First-principles data

Within HISS, a regular In-O bond near the interface of amorphous SiO2 on amorphous InGaZnO4 (model 2) (0.4 Å into the amorphous SiO2 from interface 1, total charge 0, reaction: In-O + HF → In-F + H-O) (remark: one path at one site in one model; the bonds that change differ from those named; not checked against measurements) is found to have an energy of the initial state relative to the neutral site alone and HF in the gas of -0.04 eV, an energy of the transition state relative to the neutral site alone and HF in the gas of 1.49 eV and an energy of the final state relative to the neutral site alone and HF in the gas of 1.38 eV.

Within RPBE, V_O defect in the interface region of GeO₂ on Ge(001) (0.6 Å into the amorphous GeO2 from interface 1, total charge 0, reaction: Ge-Ge + HF → Ge-F + H-Ge) (remark: one path at one site in one model; the bonds that change differ from those named; may include a change elsewhere in the stack; not checked against measurements) is found to have an energy of the initial state relative to the neutral site alone and HF in the gas of 0.10 eV and an energy of the transition state relative to the neutral site alone and HF in the gas of 0.83 eV.

regular network Hf-O bond near the interface of a-In₂O₃ with an a-HfO₂ overlayer (2.0 Å into the amorphous HfO2 from interface 1, total charge 0, reaction: among the atoms of Hf-O + HF, a step that breaks O-H and forms O-H) was studied in RPBE (remark: one path at one site in one model; not checked against measurements), where its energy of the initial state relative to the neutral site alone and HF in the gas equals 0.04 eV and its energy of the final state relative to the neutral site alone and HF in the gas equals 0.41 eV.

a regular In-O bond near the interface of amorphous HfO2 on amorphous In3GaZn2O8 (2.3 Å into the amorphous In3GaZn2O8 from interface 1, total charge 0, reaction: among the atoms of In-O + HF, a step that breaks O-H and forms O-H) was studied in r2SCAN+rVV10 (remark: one path at one site in one model; not checked against measurements), where its energy of the initial state relative to the neutral site alone and HF in the gas equals -0.65 eV and its energy of the final state relative to the neutral site alone and HF in the gas equals -0.25 eV.

Within r2SCAN, regular network Al-O bond near the interface of a-InGaZn₄O₇ with an a-Al₂O₃ overlayer (1.3 Å into the amorphous Al2O3 from interface 2, total charge 0, reaction: among the atoms of Al-O + HF, a step that breaks Ga-O, In-O, Zn-F, Zn-O, O-Al, O-H, Al-O and Al-O and forms In-O, Zn-O, O-Al, O-H, O-Al, Al-O, Al-F and Al-F) (remark: one path at one site in one model; not checked against measurements) is found to have an energy of the initial state relative to the neutral site alone and HF in the gas of -0.16 eV and an energy of the final state relative to the neutral site alone and HF in the gas of 0.24 eV.

a regular Al-O bond near the interface of Al2O3 on GaN(0001) (1.6 Å into the amorphous Al2O3 from interface 1, the Ga face, (0001), of GaN against Al2O3, total charge 0, reaction: among the atoms of Al-O + HF, a step that breaks O-Al, Al-O and O-Al and forms Ga-O, O-Al, O-Al, O-Al, Al-O and Al-F) was studied in HSE06 (remark: one path at one site in one model; not checked against measurements), where its energy of the initial state relative to the neutral site alone and HF in the gas equals 0.43 eV and its energy of the final state relative to the neutral site alone and HF in the gas equals 0.17 eV.

Within RPBE, a regular Si-O bond near the interface of SiO2 on the polar faces of GaN (1.3 Å into the amorphous SiO2 from interface 1, the Ga face, (0001), of GaN against SiO2, total charge 0, reaction: Si-O + HF → Si-F + H-O) (remark: one path at one site in one model; not checked against measurements) is found to have an energy of the initial state relative to the neutral site alone and HF in the gas of -0.20 eV, an energy of the transition state relative to the neutral site alone and HF in the gas of 1.80 eV and an energy of the final state relative to the neutral site alone and HF in the gas of -0.39 eV.

Within r2SCAN+rVV10, regular Si-Si bond near the Si₄O₅N₂/Si(001) interface (0.1 Å into the amorphous Si4O5N2 from interface 2, total charge 0, reaction: Si-Si + HF → Si-F + H-Si) (remark: one path at one site in one model; the reactants have a lower arrangement; not checked against measurements) is found to have an energy of the initial state relative to the neutral site alone and HF in the gas of -0.04 eV.